α-cristobalite SiO<sub>2</sub>(101) with a single-silanol density of 4.9 nm⁻², band of the torsion of OH bonded to B (one mode per cell) at the reacting site before the step B-O-H* + HfCl4 → B-O-HfCl3* + HCl (earlier: BCl3 binds at O-H and loses Cl as HCl, then H2O replaces the grafted group's Cl with OH, releasing HCl (twice)), cell area 1.6 nm²
functional: rev-vdW-DF2
remark: such values missed their lab check in r2SCAN+rVV10
harmonic wavenumber: 491 cm-1

amorphous Si<sub>3</sub>N<sub>4</sub> with 4.3 NH<sub>2</sub>/nm² and 4.3 NH/nm², band of the symmetric C-H stretch of CH3 bonded to N (mixed with the C-H stretch of CH3 bonded to N; the lower in wavenumber of 2 such; 4 modes per cell) at the reacting site after the step N-H* + Hf(NMe2)4 → N-Hf(NMe2)3* + HNMe2, cell area 1.2 nm²
functional: rev-vdW-DF2
remark: such values missed their lab check in r2SCAN+rVV10; one small patch, and a learned potential made the glass; the product may have lower forms
harmonic wavenumber (intensity-weighted mean): 2837 cm-1

monoclinic HfO<sub>2</sub>, Mg–S complex (Mg<sub>Hf</sub>–S<sub>O</sub>), charge +4, at a 3-fold site of O, C1 symmetry, local vibrational mode: the 2nd highest of 2
functional: PBEsol at r2SCAN's lattice
remark: its lab check passed, but had no case like this
harmonic wavenumber: 956 cm-1

hydroxylated α-Al<sub>2</sub>O<sub>3</sub>(0001) slab bearing 15.3 bridging OH per square nanometer of surface, band of the bend of OH bonded to two Al (mixed with the symmetric N-C stretch of CH3 bonded to N; rock of CH3 bonded to N; the higher in wavenumber of 2 such; one mode per cell) at the reacting site before the step O-H* + O-SiMe2(NMe2)* → (O)2SiMe2* + HNMe2 (earlier: SiMe2(NMe2)2 binds at O-H and loses NMe2 as HNMe2), cell area 1.4 nm²
functional: DFT (PBEsol)
remark: such values missed their lab check in r2SCAN+rVV10
harmonic wavenumber: 1024 cm-1

Mo(110) with O occupying threefold hollows at half-monolayer coverage, (2×1), band of the wag of NH2 bonded to two Mo (one mode per cell) at the reacting site after the step NH3 → NH2* + H* (NH3 dissociates at a bond to H), cell area 1.1 nm²
functional: r2SCAN+rVV10
remark: such values missed their lab check in r2SCAN+rVV10; the product may have lower forms
harmonic wavenumber: 769 cm-1
harmonic wavenumber with D in place of H: 593 cm-1

otherwise H-terminated Si(111), band of the wag of SiH2 bonded to two Si (one mode per cell) at the reacting site after the step Si2H6(g) → Si2H5* + H* (at two neighbouring top atoms (bare Si and bare Si)), cell area 1.2 nm²
functional: r2SCAN+rVV10
remark: the product may have lower forms
harmonic wavenumber: 706 cm-1
harmonic wavenumber with D in place of H: 547 cm-1

AlN, B–Si complex (B<sub>Al</sub>–Si<sub>Al</sub>), charge +1, C1 symmetry, local vibrational mode: the highest of 4
functional: DFT (r2SCAN)
remark: may lie within the host's longitudinal optical band
harmonic wavenumber: 933 cm-1
harmonic wavenumber (¹⁰B in place of ¹¹B at the defect's B): 951 cm-1
harmonic wavenumber (³⁰Si in place of ²⁸Si at the defect's Si): 931 cm-1
harmonic wavenumber (¹⁵N in place of ¹⁴N at an N 1.72 Å from the defect's Si): 928 cm-1

amorphous InGaZnO<sub>4</sub> surface carrying 6.9 × 10¹⁴ OH/cm², band of the skeletal bend at Si bonded to two C, N and O (mixed with the skeletal bend at N bonded to two C and Si; In-O stretch of OH bonded to Ga and In; one mode per cell) at the reacting site before the step O-H* + O-SiMe2(NMe2)* → (O)2SiMe2* + HNMe2 (earlier: SiMe2(NMe2)2 binds at O-H and loses NMe2 as HNMe2), cell area 1.2 nm²
functional: DFT (PBEsol)
remark: such values missed their lab check in r2SCAN+rVV10; one small patch, and a learned potential made the glass; less sure, as it couples to atoms that were held
harmonic wavenumber: 346 cm-1

clean Ru(0001), band of the symmetric Ru-N stretch of N bonded to two C and two Ru (mixed with the motion of the slab's own bonds; one mode per cell) at the reacting site before the step SiMe3* → SiMe2* + Me* (earlier: SiMe3(NMe2) dissociates at its bond to NMe2), cell area 1.0 nm²
functional: r2SCAN+rVV10
remark: such values missed their lab check in r2SCAN+rVV10
harmonic wavenumber: 309 cm-1
harmonic wavenumber with D in place of H: 288 cm-1

zinc-blende GaAs [F-43m], B on Ga's site next to O on As's site, charge +1, Cs symmetry, local vibrational mode: the 2nd highest of 4
functional: HSE06 at r2SCAN's lattice
remark: the structure may be metastable in r2SCAN
harmonic wavenumber (64-site cell, one k-point): 560 cm-1